Simulation summary

When B4BaRu4 [P4_2/n] is calculated with r2SCAN meta-GGA, the ħω_p (intraband, unscreened) is 2.27 eV, the lowest bare plasma energy over all polarisations is 2.12 eV, the energy of the lowest-lying plasmon is 19.41 eV, the solar absorptivity of the opaque material is 47 %, the visible light transmittance of a 10 nm film is 22 % and the width of the hyperbolic region is 0.00 eV.

When AuPt2Sr2 [Immm] is calculated with r2SCAN meta-GGA, the ħω_p (intraband, unscreened) is 4.00 eV, the lowest bare plasma energy over all polarisations is 3.17 eV, the energy of the lowest-lying plasmon is 7.44 eV, the −ε′/ε″ (633 nm) is 0.17, the solar absorptivity of the opaque material is 51 % and the visible light transmittance of a 10 nm film is 41 %.

When La2LiNi4Si3 [P-4m2] is calculated with r2SCAN meta-GGA, the ħω_p (intraband, unscreened) is 3.55 eV, the lowest bare plasma energy over all polarisations is 2.52 eV, the energy of the lowest-lying plasmon is 14.65 eV, the −ε′/ε″ (633 nm) is 0.17, the solar absorptivity of the opaque material is 44 % and the visible light transmittance of a 10 nm film is 34 %.

We ran r2SCAN meta-GGA on In3Rh4Sn [I4/mmm] and found that its ħω_p (intraband, unscreened) is 5.59 eV, its lowest bare plasma energy over all polarisations is 4.76 eV, its energy of the lowest-lying plasmon is 15.98 eV, its solar absorptivity of the opaque material is 45 %, its visible light transmittance of a 10 nm film is 30 % and its width of the hyperbolic region is 0.00 eV.

We ran r2SCAN meta-GGA on Mg4SrZn [Pmma] and found that its ħω_p (intraband, unscreened) is 4.45 eV, its lowest bare plasma energy over all polarisations is 3.18 eV, its energy of the lowest-lying plasmon is 10.31 eV, its −ε′/ε″ (633 nm) is 0.93, its solar absorptivity of the opaque material is 27 % and its visible light transmittance of a 10 nm film is 22 %.

We ran r2SCAN meta-GGA on Ti5CrFe4 [P4/mmm] and found that its ħω_p (intraband, unscreened) is 3.57 eV, its lowest bare plasma energy over all polarisations is 2.86 eV, its energy of the lowest-lying plasmon is 10.22 eV, its solar absorptivity of the opaque material is 44 %, its visible light transmittance of a 10 nm film is 12 % and its width of the hyperbolic region is 0.00 eV.

We ran r2SCAN meta-GGA on AgAu2Mg [I-4m2] and found that its ħω_p (intraband, unscreened) is 8.14 eV, its lowest bare plasma energy over all polarisations is 7.71 eV, its −ε′/ε″ (633 nm) is 2.7, its solar absorptivity of the opaque material is 20 %, its visible light transmittance of a 10 nm film is 50 % and its width of the hyperbolic region is 0.00 eV.

When Ga3IrSr [Cmcm] is calculated with r2SCAN meta-GGA, the ħω_p (intraband, unscreened) is 3.46 eV, the lowest bare plasma energy over all polarisations is 3.18 eV, the energy of the lowest-lying plasmon is 13.05 eV, the −ε′/ε″ (633 nm) is 0.21, the solar absorptivity of the opaque material is 42 % and the visible light transmittance of a 10 nm film is 25 %.

We ran r2SCAN meta-GGA on GaGeMn2Ru4 [R-3m] and found that its ħω_p (intraband, unscreened) is 3.10 eV, its lowest bare plasma energy over all polarisations is 2.28 eV, its energy of the lowest-lying plasmon is 19.95 eV, its solar absorptivity of the opaque material is 44 %, its visible light transmittance of a 10 nm film is 16 % and its width of the hyperbolic region is 0.00 eV.

When Al2Sr3Zn4 [C2/m] is calculated with r2SCAN meta-GGA, the ħω_p (intraband, unscreened) is 3.39 eV, the lowest bare plasma energy over all polarisations is 2.55 eV, the energy of the lowest-lying plasmon is 10.98 eV, the −ε′/ε″ (633 nm) is 0.57, the solar absorptivity of the opaque material is 37 % and the visible light transmittance of a 10 nm film is 29 %.

We ran r2SCAN meta-GGA on La2P4PdPt3 [P-4m2] and found that its ħω_p (intraband, unscreened) is 3.79 eV, its lowest bare plasma energy over all polarisations is 2.81 eV, its energy of the lowest-lying plasmon is 16.91 eV, its solar absorptivity of the opaque material is 49 %, its visible light transmittance of a 10 nm film is 33 % and its width of the hyperbolic region is 0.00 eV.

We ran r2SCAN meta-GGA on Sc3InP [Pm-3m] and found that its ħω_p (intraband, unscreened) is 2.46 eV, its energy of the lowest-lying plasmon is 7.06 eV, its solar absorptivity of the opaque material is 49 %, its visible light transmittance of a 10 nm film is 21 % and its absorptive part ε2 of the interband dielectric function averaged from 800 to 2500 nm is 15.